MACE-MPA-0 (machine-learned potential) gives ZrTaMo6 (Amm2) a ΔH$_{f}$ of -0.05 eV atom⁻¹.
r2SCAN+rVV10 predicts that Mn2CoPt2Ni (P4mm) (remark: not the ground state; doubtful: it includes the strain energy of another functional's geometry) has a ΔH$_{f}$ of -0.35 eV atom⁻¹.
PBEsol predicts that orthorhombic Pb$_{2}$MgSnS$_{4}$ (Pmm2, No. 25) has a ΔH$_{f}$ of -0.70 eV atom⁻¹.
r2SCAN+rVV10 gives rhombohedral BiInTe$_{3}$ (R3m, No. 160) (remark: doubtful: it includes the strain energy of another functional's geometry) a ΔH$_{f}$ of -0.31 eV atom⁻¹.